According to DFT-HSE06, Cl on the O site complexed with Zr on the Al site (ClO–ZrAl) in alpha-aluminium oxide (No. 167) (charge +1, spin 1/2, about C1 symmetry, nucleus: O with 3 Al at 1.85 to 2.04 Å and 1 Zr at 2.20 Å, 2.2 Å from the atom with the most spin) has a Fermi contact hyperfine coupling a_iso of ¹⁷O of -2.62 MHz, an A_dip(¹⁷O) (A∥ = A_iso + 2A_dip) of -3.34 MHz, a quadrupolar coupling constant χ of oxygen-17 of 2.35 MHz, an EFG asymmetry parameter η of 0.84, a local spin population from Voronoi analysis of 0.036 electrons and a PAW-sphere p spin population of the atom of 0.007 electrons. At the HISS level, Zn on the In site complexed with an In-site vacancy (ZnIn–VIn) in c-indium sesquioxide (on In bonded to 6 O at 2.18 Å on average and In bonded to 6 O at 2.19 Å on average, magnetization 4 μB per cell at charge +2 and 3 μB per cell at charge +1) (remark: the same atoms are lower as another defect; the spin is unsure; such values missed their lab check) shows a vertical emission energy for recombination of a conduction band electron with the defect in charge state +2 of 1.34 eV. According to PBE0-D3(BJ)//ωB97X-D3(BJ), the gas-phase abstraction by CH₃ from Ir(N,N'-dimethylacetamidinate)(CO)₂, giving Ir(CH₃NC(CH₃)NCH₂)(CO)₂ + CH₄ (Me-amd: N,N'-dimethylacetamidinate) (remark: the same calculation in ωB97M-V missed its lab check on transition metals' reaction enthalpies) has an enthalpy of reaction at 298 K of -73.0 kJ mol⁻¹. At the ωB97M-V//r2SCAN+rVV10 level, the reaction Ga* + F* + H2(g) → GaH* + HF(g) at a top Ga atom (originally bonded to 5 F) on fivefold site on the (01-12) surface of GaF₃ (2.01 nm² surface cell) (remark: not checked against measurements; a state may be metastable) shows a reaction energy of the ligand's uptake of 1.29 eV.